crystal & case & method & remark & result \\
\hline
the reaction MoCl2* → MoCl* + Cl* on Mo(111) & - & RPBE//rev-vdW-DF2 & this method puts whole depositions too far uphill & reaction energy at infinite separation of the adsorbed species 0.03 eV \\
the reaction C2H2* → CHC* + H* on Si-terminated Mo5Si3(110) & - & optB88-vdW//rev-vdW-DF2 & not checked against measurements & reaction energy at infinite separation of the adsorbed species 0.48 eV \\
the reaction CH* → C* + H* on Si-terminated CoSi2(111) & - & rev-vdW-DF2 & not checked against measurements; the surface itself rearranges & reaction energy at infinite separation of the adsorbed species 0.58 eV \\
bond-breaking step that turns adsorbed CH3CH(C)CH3 into adsorbed CH3C(C)CH3 plus hydrogen adatom on Al/Ni-terminated NiAl(110) & - & RPBE//rev-vdW-DF2 & not checked against measurements & reaction energy at infinite separation of the adsorbed species 0.18 eV \\
Cu(111) with 1.1 Br per nm² on its terrace & etch step *Cu + *Br → CuBr(g) (the Cu is an adatom, and takes Br from the terrace), 0.88 nm² cell & r²SCAN+rVV10 & not checked against measurements & E_rxn to the isolated products 2.92 eV; ΔE_rxn (to adsorbed products) 0.07 eV; product desorption energy 2.85 eV; reaction energy, final state the adsorbed product in its most stable form found -0.07 eV; energy cost of releasing the gaseous product from its lowest adsorbed form found 2.99 eV \\
amorphous Si3N4 with 4.3 NH2 and 4.3 NH per nm² & reaction CHO2* + H* → H2 + CO2* at a full inhibitor layer of HCOOH (bound by HCOOH + NH2* → CHO2* + NH3; 4.3 per nm²), 1.16 nm² cell & r²SCAN+rVV10 & this method missed its lab check on layers' densities and losses; its edge-sharing tetrahedra may be unusually reactive; one patch of a glass that a learned potential made; the gaseous product is hardly bound there; the slab has a lower form & ΔEr (products adsorbed on the surface) 3.15 eV \\
the reaction C2H2* → 2 CH* on Rh(111) precovered with 23.8 B per nm² & 1.01 nm² cell & RPBE//rev-vdW-DF2 & not checked against measurements; the surface itself rearranges; the layer rearranges into a lower form than its reference; the layer has a lower arrangement that the search missed & reaction energy at infinite separation of the adsorbed species -0.15 eV \\
C2H6(a) → 2 CH3(a) over Ru(10-15) & - & rev-vdW-DF2 & not checked against measurements & reaction energy at infinite separation of the adsorbed species -0.57 eV \\